Calculated properties

Within RPBE//rev-vdW-DF2, SiOC(CH3)(CHC(CH3)(O))(ads) on Mo(111) (remark: the same calculation in rev-vdW-DF2 missed its lab check) is found to have a formation energy relative to CH4(g), H2O(g), SiH4(g) and H2(g) of 3.81 eV. cyclo-C(CH2CH3)CH2CHCHCHCH adsorbed on Ru(10-15) was studied in rev-vdW-DF2 (remark: this method missed its lab check), where its E_f (vs. CH4(g), H2(g)) equals 4.68 eV. interstitial F in amorphous InGaZnO4 of low density (4.75 g/cm³) (at a site where it rests at charge -1 as a fluoride ion, with F bonded to Zn at 1.94 Å, Zn at 2.05 Å, Fermi level at the conduction band minimum, against ½F2) was studied in HSE06 (remark: a learned potential made the glass; not checked against measurements; one site in one model), where its ΔEf (charge -1) equals -3.12 eV. Within r2SCAN+rVV10//rev-vdW-DF2, SiSiSi adsorbed on Ir(211) (remark: the same calculation in rev-vdW-DF2 missed its lab check; an adsorbate's atoms are at most weakly bonded to each other) is found to have an E_f (vs. SiH4(g), H2(g)) of -7.00 eV. atomic H adsorbed on Ni/Si-terminated NiSi(111) precovered with 2.6 H per nm² (1.54 nm² cell) was studied in rev-vdW-DF2 (remark: this method missed its lab check on clean surfaces; the layer rearranges into a higher form than its reference, and a lower one may exist), where its formation energy relative to H2(g) equals -0.22 eV. Rh(cyclo[CCHCHCHCH])(cod) adsorbed on Rh(211) (cod: 1,5-cyclooctadiene) was studied in optB88-vdW//rev-vdW-DF2 (remark: the same calculation in rev-vdW-DF2 missed its lab check), where its E_f [reference phases: Rh(s), CH4(g), H2(g)] equals 10.32 eV. Within RPBE//rev-vdW-DF2, CH2NCH adsorbed on Si-terminated tetragonal MoSi2(112) (remark: the same calculation in rev-vdW-DF2 missed its lab check) is found to have a reaction energy to form it from the gases CH4, NH3 and H2 of 3.36 eV.